## initially bare α-quartz SiO2(0001), closed by siloxane bridges, then modified (added HCl: 0.7 per nm²), recoil ejection of Cl from the surface, kick along the outward normal to the Cl atom, which has 1 Cl-Si bond to the surface and is outermost, 1.44 nm² cell at 0 K
r²SCAN results
initial length of the Cl–Si bond to the surface: 2.01 Å
Bader charge on the kicked Cl atom before the kick: -0.74 e
avg. Bader charge (bonded Si neighbors, pre-kick): 3.17 e